r²SCAN molecular dynamics predicts that the recoil ejection of GeH from the surface of Ge(100)-(2×1) with 0.5 ML OH and 0.5 ML H, one of each on every dimer, OH on the same side of every dimer in the row (kick along the outward normal to the group GeH as a whole, which has 3 Ge-Ge bonds to the surface and whose Ge lies 2.12 Å below the highest atom, 1.28 nm² cell at 0 K, one trajectory after a recoil of 8.223 eV) has a magnetic moment within the GeH's atomic spheres (at 11.8 fs) of 0.00 μB, a magnetic moment within the GeH's atomic spheres (at 23.8 fs) of 0.00 μB, a magnetic moment within the GeH's atomic spheres (at 38.8 fs) of 0.31 μB, a magnetic moment within the GeH's atomic spheres (at 55.3 fs) of 0.35 μB, a magnetic moment within the GeH's atomic spheres (at 75.67 fs) of 0.09 μB and a magnetic moment within the GeH's atomic spheres (at 98.26 fs) of 0.21 μB.